{"compound": "atomic C adsorbed on Ru(0001) precovered with 11.8 O per nm²", "system": "1.02 nm² cell", "method": "rev-vdW-DF2", "shortest bond from adsorbate C to surface Ru [Å]": 1.86}